At the r2SCAN+SOC level, tetragonal ZrIrGa5 [P4/mmm] shows a density of states within about 0.2 eV of the Fermi level of 0.344 states/eV per atom. According to BLYP, Y2ZrN3 [P-3m1] has a density of states within about 0.2 eV of the Fermi level of 0.204 states/eV per atom. At the LDA (VWN) level, tetragonal Co2PtNi [I4/mmm] shows a density of states within about 0.2 eV of the Fermi level of 1.177 states/eV per atom, a mean Fermi velocity of 2.940 10⁵ m/s, a spin polarisation near the Fermi level of -67.19 % and a largest spin moment on one atom of 1.757 μB. At the DFT-LDA level, fluorite-type germania shows a density of states within about 0.2 eV of the Fermi level of 0.076 states/eV per atom and an energy relative to the Pa-3 structure of 486.0 meV/atom. According to DFT (PBEsol), tetragonal La3GaO [P4/mmm] has a density of states within about 0.2 eV of the Fermi level of 0.899 states/eV per atom, a shear modulus (Hill average) of 21.52 GPa, a Young's modulus (Hill average) of 57.49 GPa, an elastic constant C11 of 84.34 GPa, an elastic constant C12 of 65.05 GPa and an elastic constant C13 of 52.19 GPa. According to HSE06 hybrid DFT, cubic indium bismuthide (InBi) [F-43m] has a density of states within about 0.2 eV of the Fermi level of 0.022 states/eV per atom. According to OFR2, orthorhombic Nb5Mo [Cmmm] has a density of states within about 0.2 eV of the Fermi level of 1.256 states/eV per atom. At the r2SCAN meta-GGA level, TiHfSi2 [Pmc21] shows a density of states within about 0.2 eV of the Fermi level of 0.248 states/eV per atom. According to WC, tetragonal CaPtLi2 [P4/mmm] (at the lattice parameters of CaPtAu2) has a density of states within about 0.2 eV of the Fermi level of 0.342 states/eV per atom. At the DFT (PBEsol) level, SrNi2Ga3 [P6/mmm] shows a density of states within about 0.2 eV of the Fermi level of 0.702 states/eV per atom, a shear modulus (Hill average) of 45.88 GPa, a Young's modulus (Hill average) of 118.7 GPa, an elastic constant C11 of 140.7 GPa, an elastic constant C12 of 45.47 GPa and an elastic constant C13 of 87.93 GPa. According to DFT (PBEsol), trigonal CdBePH [P3m1] has a density of states within about 0.2 eV of the Fermi level of 0.171 states/eV per atom, a mean Fermi velocity of 4.931 10⁵ m/s, a shear modulus (Hill average) of 23.47 GPa, a Young's modulus (Hill average) of 63.16 GPa, an elastic constant C11 of 128.4 GPa and an elastic constant C12 of 85.12 GPa. According to optB88-vdW, trigonal SnSeTe [P-3m1] has a density of states within about 0.2 eV of the Fermi level of 0.616 states/eV per atom. According to DFT (PBEsol), trigonal VMoSi2C4 [P3m1] (at the lattice parameters of WMoSi2C4) has a density of states within about 0.2 eV of the Fermi level of 0.398 states/eV per atom. According to vdW-DF3-opt2, monoclinic HfTa3Rh4 [Cm] ((001)-plane biaxial strain: -0.8%) has a density of states within about 0.2 eV of the Fermi level of 0.759 states/eV per atom. According to r2SCAN meta-GGA, hexagonal LaCuSb [P63/mmc] has a density of states within about 0.2 eV of the Fermi level of 0.771 states/eV per atom, a Drude plasma energy (mean over directions) of 3.141 eV, a Drude plasma energy (in the basal plane) of 3.414 eV, a Drude plasma energy (along c) of 2.506 eV, a resistivity times mean free path, ρλ (mean over directions) of 17.55 10⁻¹⁶ Ω m² and a resistivity times mean free path, ρλ (in the basal plane) of 15.89 10⁻¹⁶ Ω m². At the HISS level, tetragonal HfAu4 [I4/m] (+1% uniaxial strain parallel to [001]) shows a density of states within about 0.2 eV of the Fermi level of 0.178 states/eV per atom, an energy relative to the unstrained cell of 0.227 meV/atom and a uniaxial stress, positive in tension of 0.626 GPa. At the SCAN+rVV10 level, L12 VPd3 ((111)-plane biaxial strain: +1.6%) (remark: not the ground state) shows a density of states within about 0.2 eV of the Fermi level of 1.157 states/eV per atom, a mean Fermi velocity of 2.342 10⁵ m/s, a spin polarisation near the Fermi level of 79.79 %, a largest spin moment on one atom of 1.619 μB and a mean in-plane stress, positive in tension of 5.495 GPa. At the HSE12 level, cubic MgHfZn2 [Fm-3m] (at the lattice parameters of MgTiZn2) shows a density of states within about 0.2 eV of the Fermi level of 0.208 states/eV per atom and a mean Fermi velocity of 7.816 10⁵ m/s. At the mBEEF level, hexagonal Ru2Si [P-62m] (at the lattice parameters of Pd2Si) shows a density of states within about 0.2 eV of the Fermi level of 0.724 states/eV per atom, a spin polarisation near the Fermi level of -33.38 % and a largest spin moment on one atom of 0.742 μB. According to HSE06 hybrid DFT, orthorhombic Hf3TiC2N2 [Pmm2] (at the lattice parameters of Hf3ZrC2N2) has a density of states within about 0.2 eV of the Fermi level of 0.192 states/eV per atom. At the r2SCAN meta-GGA level, Ga7Al [P-6m2] shows a density of states within about 0.2 eV of the Fermi level of 0.382 states/eV per atom. At the r2SCAN+SOC level, MgYAuGa [F-43m] (+2% uniaxial strain along [110]) (remark: doubtful) shows a density of states within about 0.2 eV of the Fermi level of 0.321 states/eV per atom and a mean Fermi velocity of 8.522 10⁵ m/s. According to HSE06 hybrid DFT, half-Heusler MgPtSb has a density of states within about 0.2 eV of the Fermi level of 0.352 states/eV per atom and a mean Fermi velocity of 9.483 10⁵ m/s. According to v2-sregTM, orthorhombic CoPdAgIn [Pmmm] has a density of states within about 0.2 eV of the Fermi level of 0.416 states/eV per atom, a mean Fermi velocity of 4.851 10⁵ m/s, a spin polarisation near the Fermi level of -10.79 % and a largest spin moment on one atom of 1.719 μB. According to OFR2, rhombohedral V2WTi2 [R-3m] has a density of states within about 0.2 eV of the Fermi level of 1.477 states/eV per atom. According to HSE03, NbPt2Ge3 [Pm] has a density of states within about 0.2 eV of the Fermi level of 0.317 states/eV per atom. According to r2SCAN meta-GGA, tetragonal YCuInAl4 [P4/mmm] has a density of states within about 0.2 eV of the Fermi level of 0.338 states/eV per atom. According to r2SCAN meta-GGA, tetragonal BaSr2Mg [P4mm] (at the lattice parameters of BaSr2Zn) has a density of states within about 0.2 eV of the Fermi level of 1.062 states/eV per atom, a mean Fermi velocity of 2.605 10⁵ m/s, a Drude plasma energy (mean over directions) of 2.692 eV, a Drude plasma energy (in the basal plane) of 2.684 eV, a Drude plasma energy (along c) of 2.709 eV and a resistivity times mean free path, ρλ (mean over directions) of 24.87 10⁻¹⁶ Ω m². According to DFT (PBEsol), tetragonal Ru2Ni [I4/mmm] has a density of states within about 0.2 eV of the Fermi level of 1.200 states/eV per atom, a mean Fermi velocity of 3.773 10⁵ m/s, a shear modulus (Hill average) of 156.1 GPa, a Young's modulus (Hill average) of 396.7 GPa, an elastic constant C11 of 538.5 GPa and an elastic constant C12 of 130.1 GPa. At the vdW-DF3-opt1 level, C15 NaPt2 (remark: doubtful) shows a density of states within about 0.2 eV of the Fermi level of 0.403 states/eV per atom. According to HSE06 hybrid DFT, GaAl3N3As [P3m1] (-2.4% biaxial strain in the (0001) plane, other dimensions held) has a density of states within about 0.2 eV of the Fermi level of 0.081 states/eV per atom and a mean in-plane stress, positive in tension of -9.163 GPa. According to r2SCAN+rVV10, Zr2VB4 [Immm] (+2.4% biaxial strain in the (001) plane, other dimensions held) has a density of states within about 0.2 eV of the Fermi level of 0.473 states/eV per atom, an energy relative to the unstrained cell of 18.68 meV/atom and a mean in-plane stress, positive in tension of 10.89 GPa.